DFT results

| Crystal | System | Method | Remark | Result |
|---|---|---|---|---|
| bare TiN(100) | tris(cyclopentadienyl)lanthanum adsorbed on a full inhibitor layer of butanethiol (bound by BuSH → C4H9S* + ½ H2; 5.6 per nm²), 1.78 nm² cell | transition-state theory on rev-vdW-DF2//r2SCAN+rVV10 | not checked against measurements; the reference layer relaxed to a lower form; with estimated vibrations | Ea(molecular desorption, 250 °C) in the Arrhenius rate law 0.51 eV; decadic logarithm of the molecular desorption rate constant in s⁻¹ at 150 °C 11.5; decadic logarithm of the molecular desorption rate constant in s⁻¹ at 250 °C 12.7 |
| amorphous HfO2 with 6.7×10¹⁴ OH/cm² | reaction O-H* + Y(MeCp)3 → O-Y(MeCp)2* + MeCpH (Y(MeCp)3 = tris(methylcyclopentadienyl)yttrium) at a full inhibitor layer of (dimethylamino)trimethylsilane (bound by SiMe3(NMe2) + H* → SiC3H9* + C2H7N; 2.5 per nm²), less one molecule per cell,, in-plane cell area 1.19 nm², pressure of the gas 10 Pa | transition-state theory on HSE06-D3(BJ)//r2SCAN+rVV10 | not checked against measurements; one patch of a glass that a learned potential made; with estimated vibrations | Ea(from adsorbed state, 250 °C) in the Arrhenius rate law 1.23 eV; log10[k(250 °C)/s⁻¹] for the adsorbed precursor state reacting -1.1; log10 of the rate constant of the reverse reaction in s⁻¹ at 250 °C 7.0; log10 of the reaction probability at 250 °C -8.4 |
| bare W(110) | WCl5 adsorbed on a full inhibitor layer of aniline (bound by aniline → C6H6N* + ½ H2; 2.7 per nm²), less one molecule per cell,, 1.48 nm² cell, gas at 10 Pa | transition-state theory on r2SCAN+rVV10 | not checked against measurements; with estimated vibrations | log₁₀ of the equilibrium fractional surface coverage of the undissociated molecule at 400 °C, reactions excluded 0.0 |
| α-cristobalite SiO2(101) at a coverage of 4.9 Cl nm⁻² | reaction MoOCl4 → MoOCl3* + Cl* (opening one of the surface's Si-O bonds), 1.63 nm² supercell | r2SCAN+rVV10 | - | bond distance of the new Mo-O bond in the final state 1.89 Å; bond distance of the new Cl-Si bond in the final state 2.02 Å |
| bare Ru(0001) | reaction Rh(acac)3 → C15H20O6Rh* + H* (by C-H scission; Rh(acac)3 = tris(acetylacetonato)rhodium), 1.57 nm² cell, gas at 10 Pa | transition-state theory on optB88-vdW//r2SCAN+rVV10 | r2SCAN+rVV10 missed its lab check on sticking probabilities; with estimated vibrations | log10 of the rate constant of the reverse reaction in s⁻¹ at 250 °C 5.1; log10 of the reaction probability at 250 °C 0.0 |
| bare Cu(111) | reaction [C6H5N]H* + Al(iBu)3 → [C6H5N]Al(iBu)2* + isobutane (Al(iBu)3 = triisobutylaluminium) at a full inhibitor layer of aniline (bound by aniline → C6H6N* + ½ H2; 5.4 per nm²), 1.48 nm² cell, gas at 10 Pa | transition-state theory on optB88-vdW//r2SCAN+rVV10 | not checked against measurements; a lower path may exist; from a constrained structure, not a true saddle; with estimated vibrations | log10[k(250 °C)/s⁻¹] for the adsorbed precursor state reacting -51.8 |